Simulation summary

Compound & Case & Functional & Remark & Result \\
\hline
Ga on As's site near the interface of pseudomorphic Al0.25Ga0.75As on GaAs(001) & in the Al$_{0.25}$Ga$_{0.75}$As, 4.9 Å away from interface 1, site bonded to 1 aluminum and 3 gallium atoms & r2SCAN & one site in one model; one charge is only metastable; the same calculation in HSE06 missed its lab check & transition level above valence band of GaAs (+1/0) -0.11 eV \\
a Ga dangling bond (backed by two As and one O) near the interface of Al2O3 on Ga-terminated GaAs(001) & 0.7 Å into the GaAs from interface 1, the upper cation-terminated (001) face of GaAs against Al2O3 & HISS & one site in one model; a metastable level in HSE06; the same calculation in HSE06 failed its lab check on Si and SiC & transition level above valence band of GaAs (+1/0) 1.40 eV; transition level above valence band of GaAs (0/-1) 1.26 eV \\
a Ga dangling bond (backed by three As) near the interface of HfO2 on GaAs(110) & 0.9 Å into the GaAs from interface 2, the lower (110) face of GaAs against HfO2 & HSE06 & one site in one model; this method failed its lab check on Si and SiC & transition level above valence band of GaAs (+1/0) 1.12 eV; transition level below conduction band of GaAs (+1/0) 0.13 eV; transition level above valence band of amorphous HfO2 (+1/0) 4.23 eV; transition level below conduction band of amorphous HfO2 (+1/0) 1.33 eV; transition level above valence band of GaAs (0/-1) 1.14 eV; transition level below conduction band of GaAs (0/-1) 0.11 eV \\